Simulation summary

IrO$_{3}$ adsorbed on the Ir (111) facet was studied in detailed balance with unit sticking on rev-vdW-DF2 (remark: this method missed its lab check on binding energies), where its log10 of the desorption rate constant in s⁻¹ (200 °C) equals -15.0, its log10 of the desorption rate constant in s⁻¹ (300 °C) equals -9.3 and its log10 of the desorption rate constant in s⁻¹ (400 °C) equals -5.3.

Within detailed balance with unit sticking on r2SCAN+rVV10//rev-vdW-DF2, WF$_{6}$* on Si-terminated t-WSi$_{2}$(112) (remark: the same calculation in rev-vdW-DF2 missed its lab check on binding energies) is found to have a log10 of the desorption rate constant in s⁻¹ (200 °C) of 0.5, a log10 of the desorption rate constant in s⁻¹ (300 °C) of 3.0 and a log10 of the desorption rate constant in s⁻¹ (400 °C) of 4.7.

Within detailed balance with unit sticking on optB88-vdW//rev-vdW-DF2, HCN adsorbed on Cu(111) (remark: the same calculation in rev-vdW-DF2 missed its lab check on binding energies) is found to have a log10 of the desorption rate constant in s⁻¹ (200 °C) of 11.5, a log10 of the desorption rate constant in s⁻¹ (300 °C) of 12.0 and a log10 of the desorption rate constant in s⁻¹ (400 °C) of 12.4.

Within detailed balance with unit sticking on optB88-vdW//rev-vdW-DF2, CH$_{3}$F on N-terminated ε-TaN(10$\bar{1}$1) (remark: the same calculation in rev-vdW-DF2 missed its lab check on binding energies) is found to have a log10 of the desorption rate constant in s⁻¹ (200 °C) of 6.5, a log10 of the desorption rate constant in s⁻¹ (300 °C) of 8.0 and a log10 of the desorption rate constant in s⁻¹ (400 °C) of 9.0.

Within detailed balance with unit sticking on r2SCAN+rVV10//rev-vdW-DF2, MoOBr$_{4}$ adsorbed on the Si-terminated (10$\bar{1}$1) surface of hexagonal MoSi$_{2}$ (remark: the same calculation in rev-vdW-DF2 missed its lab check on binding energies; the surface itself rearranges) is found to have a log10 of the desorption rate constant in s⁻¹ (200 °C) of -23.8, a log10 of the desorption rate constant in s⁻¹ (300 °C) of -16.5 and a log10 of the desorption rate constant in s⁻¹ (400 °C) of -11.4.

Within detailed balance with unit sticking on optB88-vdW//rev-vdW-DF2, SiI$_{3}$CH$_{2}$CHCH$_{2}$* on the Si-terminated RhSi(011) surface (MnP structure type, axes b < a < c) (remark: the same calculation in rev-vdW-DF2 missed its lab check on binding energies) is found to have a log10 of the desorption rate constant in s⁻¹ (200 °C) of 3.6, a log10 of the desorption rate constant in s⁻¹ (300 °C) of 6.4 and a log10 of the desorption rate constant in s⁻¹ (400 °C) of 8.4.

adsorbed AlBr$_{3}$ on Al-terminated Al$_{3}$Ta(110) was studied in detailed balance with unit sticking on r2SCAN+rVV10//rev-vdW-DF2 (remark: the same calculation in rev-vdW-DF2 missed its lab check on binding energies), where its log10 of the desorption rate constant in s⁻¹ (200 °C) equals -9.4, its log10 of the desorption rate constant in s⁻¹ (300 °C) equals -4.9 and its log10 of the desorption rate constant in s⁻¹ (400 °C) equals -1.7.

Within detailed balance with unit sticking on rev-vdW-DF2, CH$_{3}$CH(CH$_{3}$)NCHCH$_{3}$ on Al/Ni-terminated NiAl(110) (remark: this method missed its lab check on binding energies) is found to have a log10 of the desorption rate constant in s⁻¹ (200 °C) of 7.5, a log10 of the desorption rate constant in s⁻¹ (300 °C) of 9.2 and a log10 of the desorption rate constant in s⁻¹ (400 °C) of 10.3.

iPr-dad adsorbed on Ni-terminated δ-Ni2Si(100) (axes b < a < c) (iPr-dad: 1,4-diisopropyl-1,4-diazabutadiene) was studied in detailed balance with unit sticking on optB88-vdW//rev-vdW-DF2 (remark: the same calculation in rev-vdW-DF2 missed its lab check on binding energies), where its log10 of the desorption rate constant in s⁻¹ (200 °C) equals -7.4, its log10 of the desorption rate constant in s⁻¹ (300 °C) equals -2.7 and its log10 of the desorption rate constant in s⁻¹ (400 °C) equals 0.6.

iPr-dad adsorbed on Co/Si-terminated CoSi(100) (iPr-dad: 1,4-diisopropyl-1,4-diazabutadiene) was studied in detailed balance with unit sticking on rev-vdW-DF2 (remark: this method missed its lab check on binding energies), where its log10 of the desorption rate constant in s⁻¹ (200 °C) equals -9.3, its log10 of the desorption rate constant in s⁻¹ (300 °C) equals -4.2 and its log10 of the desorption rate constant in s⁻¹ (400 °C) equals -0.6.

SiBrCl3 adsorbed on Si-terminated ZrSi2(021) (axes c < a < b) was studied in detailed balance with unit sticking on optB88-vdW//rev-vdW-DF2 (remark: the same calculation in rev-vdW-DF2 missed its lab check on binding energies), where its log10 of the desorption rate constant in s⁻¹ (200 °C) equals 11.7, its log10 of the desorption rate constant in s⁻¹ (300 °C) equals 12.4 and its log10 of the desorption rate constant in s⁻¹ (400 °C) equals 12.9.

Within detailed balance with unit sticking on optB88-vdW//rev-vdW-DF2, CH$_{3}$NC(CH$_{3}$)NCH$_{2}$ adsorbed on the Ni (111) facet (remark: the same calculation in rev-vdW-DF2 missed its lab check on binding energies) is found to have a log10 of the desorption rate constant in s⁻¹ (200 °C) of -8.2, a log10 of the desorption rate constant in s⁻¹ (300 °C) of -3.5 and a log10 of the desorption rate constant in s⁻¹ (400 °C) of -0.3.

Al(N(CH3)2)2(acac) adsorbed on Al-terminated RuAl(100) (acac: acetylacetonate) was studied in detailed balance with unit sticking on optB88-vdW//rev-vdW-DF2 (remark: the same calculation in rev-vdW-DF2 missed its lab check on binding energies), where its log10 of the desorption rate constant in s⁻¹ (200 °C) equals -16.3, its log10 of the desorption rate constant in s⁻¹ (300 °C) equals -9.6 and its log10 of the desorption rate constant in s⁻¹ (400 °C) equals -5.0.

single-atom Br adsorbate on the Mo(111) facet was studied in detailed balance with unit sticking on RPBE//rev-vdW-DF2 (remark: the same calculation in rev-vdW-DF2 missed its lab check on binding energies), where its log10 of the desorption rate constant in s⁻¹ (200 °C) equals -23.5, its log10 of the desorption rate constant in s⁻¹ (300 °C) equals -17.0 and its log10 of the desorption rate constant in s⁻¹ (400 °C) equals -12.4.

Al(CH$_{3}$CH(CH$_{2}$)CH$_{3}$)2I on Al-terminated γ-TiAl(110) was studied in detailed balance with unit sticking on rev-vdW-DF2 (remark: this method missed its lab check on binding energies; some starts fell apart, so it may be short-lived), where its log10 of the desorption rate constant in s⁻¹ (200 °C) equals 3.1, its log10 of the desorption rate constant in s⁻¹ (300 °C) equals 5.9 and its log10 of the desorption rate constant in s⁻¹ (400 °C) equals 7.8.

CH$_{2}$CHCHCH$_{2}$ on N/Ti-terminated TiN(100) was studied in detailed balance with unit sticking on rev-vdW-DF2 (remark: this method missed its lab check on binding energies), where its log10 of the desorption rate constant in s⁻¹ (200 °C) equals 6.4, its log10 of the desorption rate constant in s⁻¹ (300 °C) equals 8.4 and its log10 of the desorption rate constant in s⁻¹ (400 °C) equals 9.7.

Within detailed balance with unit sticking on r2SCAN+rVV10//rev-vdW-DF2, Ir(C2H4)2Cp adsorbed on Al/Ir-terminated IrAl(110) (remark: the same calculation in rev-vdW-DF2 missed its lab check on binding energies) is found to have a log10 of the desorption rate constant in s⁻¹ (200 °C) of 9.2, a log10 of the desorption rate constant in s⁻¹ (300 °C) of 10.6 and a log10 of the desorption rate constant in s⁻¹ (400 °C) of 11.5.

single-atom F adsorbate on the W(110) facet was studied in detailed balance with unit sticking on RPBE//rev-vdW-DF2 (remark: the same calculation in rev-vdW-DF2 missed its lab check on binding energies), where its log10 of the desorption rate constant in s⁻¹ (200 °C) equals -33.3, its log10 of the desorption rate constant in s⁻¹ (300 °C) equals -25.0 and its log10 of the desorption rate constant in s⁻¹ (400 °C) equals -19.1.

Within detailed balance with unit sticking on optB88-vdW//rev-vdW-DF2, SiH$_{3}$I adsorbed on the Si-terminated HfSi(210) surface (b < c < a) (remark: the same calculation in rev-vdW-DF2 missed its lab check on binding energies; some starts fell apart, so it may be short-lived) is found to have a log10 of the desorption rate constant in s⁻¹ (200 °C) of -2.9, a log10 of the desorption rate constant in s⁻¹ (300 °C) of 0.5 and a log10 of the desorption rate constant in s⁻¹ (400 °C) of 2.9.

Al(CH$_{3}$CH(CH$_{2}$)CH$_{3}$)2(Me-amd)* on Al–Rh-terminated RhAl(110) (Me-amd: N,N'-dimethylacetamidinate) was studied in detailed balance with unit sticking on rev-vdW-DF2 (remark: this method missed its lab check on binding energies), where its log10 of the desorption rate constant in s⁻¹ (200 °C) equals 0.6, its log10 of the desorption rate constant in s⁻¹ (300 °C) equals 4.3 and its log10 of the desorption rate constant in s⁻¹ (400 °C) equals 6.9.

HCN adsorbed on Si-terminated TiSi$_{2}$(111) (Strukturbericht C54) was studied in detailed balance with unit sticking on rev-vdW-DF2 (remark: this method missed its lab check on binding energies), where its log10 of the desorption rate constant in s⁻¹ (200 °C) equals 0.0, its log10 of the desorption rate constant in s⁻¹ (300 °C) equals 3.0 and its log10 of the desorption rate constant in s⁻¹ (400 °C) equals 5.1.

Within detailed balance with unit sticking on rev-vdW-DF2, SiClF$_{3}$ on Ni/Si-terminated NiSi(111) (remark: this method missed its lab check on binding energies) is found to have a log10 of the desorption rate constant in s⁻¹ (200 °C) of 13.2, a log10 of the desorption rate constant in s⁻¹ (300 °C) of 13.5 and a log10 of the desorption rate constant in s⁻¹ (400 °C) of 13.7.

Within detailed balance with unit sticking on optB88-vdW//rev-vdW-DF2, H2O adsorbed on Co(0001) (remark: the same calculation in rev-vdW-DF2 missed its lab check on binding energies) is found to have a log10 of the desorption rate constant in s⁻¹ (200 °C) of 10.7, a log10 of the desorption rate constant in s⁻¹ (300 °C) of 11.3 and a log10 of the desorption rate constant in s⁻¹ (400 °C) of 11.7.

atomic F adsorbed on Ru/Si-terminated CsCl-type RuSi(110) was studied in detailed balance with unit sticking on optB88-vdW//rev-vdW-DF2 (remark: the same calculation in rev-vdW-DF2 missed its lab check on binding energies), where its log10 of the desorption rate constant in s⁻¹ (200 °C) equals -36.1, its log10 of the desorption rate constant in s⁻¹ (300 °C) equals -27.3 and its log10 of the desorption rate constant in s⁻¹ (400 °C) equals -21.1.

HCN adsorbed on Si-terminated TiSi(210) (axes b < c < a) was studied in detailed balance with unit sticking on RPBE//rev-vdW-DF2 (remark: the same calculation in rev-vdW-DF2 missed its lab check on binding energies), where its log10 of the desorption rate constant in s⁻¹ (200 °C) equals 7.5, its log10 of the desorption rate constant in s⁻¹ (300 °C) equals 9.2 and its log10 of the desorption rate constant in s⁻¹ (400 °C) equals 10.4.

Within detailed balance with unit sticking on optB88-vdW//rev-vdW-DF2, NH$_{3}$/PtSi(011), Si-terminated, axes b < a < c (remark: the same calculation in rev-vdW-DF2 missed its lab check on binding energies) is found to have a log10 of the desorption rate constant in s⁻¹ (200 °C) of 4.6, a log10 of the desorption rate constant in s⁻¹ (300 °C) of 6.5 and a log10 of the desorption rate constant in s⁻¹ (400 °C) of 7.8.

Ni(tmeda)Cl2 adsorbed on Si-terminated NiSi2(111) (tmeda: tetramethylethylenediamine) was studied in detailed balance with unit sticking on rev-vdW-DF2 (remark: this method missed its lab check on binding energies; some starts fell apart, so it may be short-lived), where its log10 of the desorption rate constant in s⁻¹ (200 °C) equals 0.6, its log10 of the desorption rate constant in s⁻¹ (300 °C) equals 3.3 and its log10 of the desorption rate constant in s⁻¹ (400 °C) equals 5.3.

Within detailed balance with unit sticking on RPBE//rev-vdW-DF2, HCHO adsorbed on Mo/N-terminated β-Mo2N(001) (remark: the same calculation in rev-vdW-DF2 missed its lab check on binding energies) is found to have a log10 of the desorption rate constant in s⁻¹ (200 °C) of 3.3, a log10 of the desorption rate constant in s⁻¹ (300 °C) of 5.8 and a log10 of the desorption rate constant in s⁻¹ (400 °C) of 7.4.

CO$_{2}$ on Al/Co-terminated CoAl(110) was studied in detailed balance with unit sticking on r2SCAN+rVV10//rev-vdW-DF2 (remark: the same calculation in rev-vdW-DF2 missed its lab check on binding energies; the slab's lower magnetic state isn't used), where its log10 of the desorption rate constant in s⁻¹ (200 °C) equals 5.7, its log10 of the desorption rate constant in s⁻¹ (300 °C) equals 7.6 and its log10 of the desorption rate constant in s⁻¹ (400 °C) equals 8.9.

CH3CHCH2 adsorbed on Al-terminated θ-CuAl2(001) was studied in detailed balance with unit sticking on r2SCAN+rVV10//rev-vdW-DF2 (remark: the same calculation in rev-vdW-DF2 missed its lab check on binding energies), where its log10 of the desorption rate constant in s⁻¹ (200 °C) equals 4.0, its log10 of the desorption rate constant in s⁻¹ (300 °C) equals 6.3 and its log10 of the desorption rate constant in s⁻¹ (400 °C) equals 7.9.

Within detailed balance with unit sticking on r2SCAN+rVV10//rev-vdW-DF2, PF$_{3}$/IrSi(011), Si-terminated, axes b < a < c (remark: the same calculation in rev-vdW-DF2 missed its lab check on binding energies) is found to have a log10 of the desorption rate constant in s⁻¹ (200 °C) of -0.4, a log10 of the desorption rate constant in s⁻¹ (300 °C) of 2.5 and a log10 of the desorption rate constant in s⁻¹ (400 °C) of 4.5.

cyclo[C(CH2CH3)CH2CH2CH2CH] adsorbed on Ru(10-11) was studied in detailed balance with unit sticking on r2SCAN+rVV10//rev-vdW-DF2 (remark: the same calculation in rev-vdW-DF2 missed its lab check on binding energies), where its log10 of the desorption rate constant in s⁻¹ (200 °C) equals -3.9, its log10 of the desorption rate constant in s⁻¹ (300 °C) equals -0.1 and its log10 of the desorption rate constant in s⁻¹ (400 °C) equals 2.6.